DFT results

## Ba3O4 [Cmcm, #63]
DFT-r2SCAN results
theoretical density: 5.91 g cm⁻³
E_compound − E_competing phases: 61 meV per atom
atomization energy per atom: 4.91 eV per atom

## GeAt2 [P-3m1, #164]
vdW-DF-cx results
theoretical density: 7.36 g cm⁻³
E_compound − E_competing phases: -127 meV per atom

## triiron carbide [R-3c, #167]
DFT-r2SCAN results
theoretical density: 7.33 g cm⁻³
E_compound − E_competing phases: 157 meV per atom
atomization energy per atom: 5.25 eV per atom
N(E_F): 0.47 per eV per atom
expt.: Fe3C (cementite, Pnma): density = 7.694 g/cm³

## Mg5Se3S2 [P-1]
r²SCAN+rVV10 results
theoretical density: 3.67 g cm⁻³
E_compound − E_competing phases: 12 meV per atom
atomization energy per atom: 3.89 eV per atom

## GaSc2N3 [R3m, #160]
DFT-r2SCAN results
theoretical density: 4.79 g cm⁻³
E_compound − E_competing phases: 158 meV per atom
atomization energy per atom: 5.72 eV per atom

## In2SrGe2As2 [R-3m, #166]
r²SCAN+rVV10 results
theoretical density: 5.47 g cm⁻³
E_compound − E_competing phases: 23 meV per atom
atomization energy per atom: 3.61 eV per atom
N(E_F): 0.01 per eV per atom

## ScLa3O6 [Cmc2_1, #36], non-spin-polarized
r²SCAN+U results
theoretical density: 5.68 g cm⁻³

## Y3N [P63/mmc]
DFT-r2SCAN results
theoretical density: 4.84 g cm⁻³
E_compound − E_competing phases: 70 meV per atom
atomization energy per atom: 5.20 eV per atom
N(E_F): 0.53 per eV per atom

## RhMn2Ge [I-4m2, #119]
DFT-r2SCAN results
theoretical density: 8.49 g cm⁻³
E_compound − E_competing phases: 22 meV per atom
atomization energy per atom: 4.34 eV per atom
N(E_F): 0.41 per eV per atom

## Y2PtP2S [Pm]
r²SCAN+rVV10 results
theoretical density: 6.58 g cm⁻³
E_compound − E_competing phases: 237 meV per atom
atomization energy per atom: 5.66 eV per atom
N(E_F): 0.25 per eV per atom

## W2NiO7 [C2/c, #15]
r²SCAN+U+rVV10 results
theoretical density: 8.00 g cm⁻³
E_compound − E_competing phases: 27 meV per atom

## In2Ge [P-3m1]
DFT-PBEsol results
theoretical density: 6.50 g cm⁻³
N(E_F): 0.30 per eV per atom